At the DFT-LDA level, B2PN in P4/mmm (remark: doubtful: the cell and its end members may not have kept one structure) shows an energy relative to the composition-weighted average of BP and BN in their Fm-3m forms of 576.2 meV per atom.
At the MACE-MPA-0 (machine-learned potential) level, B4PN3 in Pm-3m (remark: doubtful: the cell and its end members may not have kept one structure) shows an energy relative to the composition-weighted average of BP and BN in their Fm-3m forms of 638.2 meV per atom.